First-principles data

| Formula | Symmetry | Case | Method | Result |
|---|---|---|---|---|
| Cs2Te5 | C2/m | keeping the Rb2Te5 lattice | HSE | theoretical lowest direct bandgap 1.261 eV |
| stannite CuZn2InS4 | - | - | r²SCANh | theoretical energy gap 1.91 eV |